First-principles data

formula	space group	functional	states at the Fermi level [per eV per atom]
Y2Ti4Cu3N3	C2/c	r²SCAN	0.65
Y3Ir3Ga	Cmcm	r²SCAN	0.52
Fe2IrPt5	Pbam	r²SCAN	0.64
Mo12FeSi3	Pmmm	r²SCAN	0.49